{"compound": "Ca4Ag3AuPb8", "space_group": "I-42m, #121", "method": "DFT-HSE06", "remark": "doubtful: it includes the strain energy of another functional's geometry", "energy of mixing from CaAgPb2 and CaAuPb2 in the P4/nmm structure [meV/atom]": -1.403}
{"compound": "La3Fe2Sn7", "space_group": "P2/m, #10", "system": "Y substituting for La (next to 4 Fe and 10 Sn), substitution level 1/6", "method": "DFT-PBEsol", "remark": "doubtful", "net spin moment of the cell [μB]": 3.524, "largest spin moment on one atom [μB]": 0.958}
{"compound": "Ta2VFe3", "space_group": "R-3m, #166", "method": "r2SCAN+rVV10", "remark": "doubtful", "density of states within about 0.4 eV of the Fermi level [states/eV per atom]": 0.816, "spin polarisation near the Fermi level [%]": 15.23, "largest spin moment on one atom [μB]": 2.269}
{"compound": "Hf2Ta3Ge4", "space_group": "P2_1/c, #14", "system": "Sb substituting for Ge (next to 1 Ge, 4 Hf and 4 Ta), substitution level 1/16", "method": "DFT-HSE06", "density of states within about 0.4 eV of the Fermi level [states/eV per atom]": 0.323}
{"compound": "RhCo", "space_group": "P-3m1", "system": "(10-10) surface, 4.5 Å film", "method": "PBEsol+DMFT", "calculated band gap [eV]": 0.00}
{"compound": "HfCoNi4", "space_group": "F-43m, #216", "system": "neutral Hf vacancy, vs. pure elements, 24 atoms/cell", "method": "DFT-HSE06", "remark": "doubtful: it includes the strain energy of another functional's geometry", "formation energy [eV]": 4.61}
{"compound": "I (iodine)", "space_group": "P2/c, #13", "system": "neutral monovacancy (site 1 of 2), vs. pure elements, 32 atoms/cell", "method": "rVV10", "formation energy [eV]": 0.65}
{"compound": "UBC", "space_group": "Cmcm", "method": "DFT-HSE06", "density of states within about 0.4 eV of the Fermi level [states/eV per atom]": 0.656}
{"compound": "Nb2WCN2", "space_group": "P-6m2, #187", "system": "P substituting for N, substitution level 1/8", "method": "DFT-r2SCAN", "density of states within about 0.4 eV of the Fermi level [states/eV per atom]": 0.228}
{"compound": "rutile-type PdF2", "space_group": "P42/mnm", "system": "(001) surface, 3.5 Å film", "method": "DFT-r2SCAN", "mean distance to the nearest neighbour [Å]": 1.926, "distance between the film's outermost nuclei [Å]": 1.674, "shortest distance between two atoms [Å]": 1.926}
{"compound": "alpha-neodymium metaborate", "method": "HSE12", "calculated band gap [eV]": 6.80}
{"compound": "(010) PbSn2Te3 surface", "space_group": "Immm, #71", "system": "film 9.5 angstroms in thickness", "method": "HISS+SOC", "electron affinity [eV]": 4.21}
{"compound": "AgZn5", "space_group": "P-62m, #189", "system": "neutral Zn vacancy (next to 2 Ag and 10 Zn), 36-site supercell", "method": "DFT-r2SCAN", "density of states within about 0.4 eV of the Fermi level [states/eV per atom]": 0.192}
{"compound": "SrAu3Ge", "space_group": "C2/m", "system": "neutral Sr vacancy, 30-atom cell, from the pure elements", "method": "SevenNet-0 (machine-learned potential)", "formation energy [eV]": 2.78}
{"compound": "(11-20) Ba2AuP surface", "space_group": "R3m, #160", "system": "film 9.1 angstroms in thickness", "method": "DFT-r2SCAN", "electron affinity [eV]": 1.94}
{"compound": "NbGa11Se18", "space_group": "P1, #1", "method": "DFT-PBEsol", "largest spin moment on one atom [μB]": 1.044}
{"compound": "CaCo2BP", "space_group": "I4mm, #107", "system": "Fe substituting for Co, substitution level 1/10", "method": "r2SCAN+rVV10", "density of states within about 0.4 eV of the Fermi level [states/eV per atom]": 0.397}
{"compound": "CrIr3", "space_group": "P6_3/mmc, #194", "system": "neutral Ir antisite on the Cr site, Ir-rich case, periodic cell with 24 atoms", "method": "r2SCAN+rVV10", "remark": "doubtful: it includes the strain energy of another functional's geometry", "formation energy [eV]": 0.27}
{"compound": "(10-10) PdAuSb2 surface", "space_group": "P-3m1, #164", "system": "film 3.7 angstroms in thickness", "method": "r2SCAN+SOC", "surface energy [J/m2]": 0.40}
{"compound": "(001) Sr8Ag surface", "space_group": "I4/mmm, #139", "system": "film 8.8 angstroms in thickness", "method": "WC", "remark": "doubtful: it includes the strain energy of another functional's geometry", "surface energy [J/m2]": 0.64}
{"compound": "Bi3TaO7", "space_group": "C2221", "method": "DFT-r2SCAN", "lattice constant a [Å]": 7.875, "lattice constant b [Å]": 10.93, "lattice constant c [Å]": 7.608}
{"compound": "Mg4IrPtSi2", "space_group": "P-6m2, #187", "system": "neutral Pt vacancy, vs. pure elements, 32 atoms/cell", "method": "DFT-PBEsol", "remark": "doubtful", "formation energy [eV]": 4.19}
{"compound": "CoNi3CuAl5", "space_group": "P4mm, #99", "system": "Au substituting for Ni (site 1 of 3), substitution level 1/12", "method": "DFT-r2SCAN", "remark": "doubtful: it includes the strain energy of another functional's geometry", "substitution energy [eV]": 1.04}
{"compound": "Ca2MgS3", "space_group": "Immm, #71", "method": "DFT (LDA)", "calculated band gap [eV]": 2.40}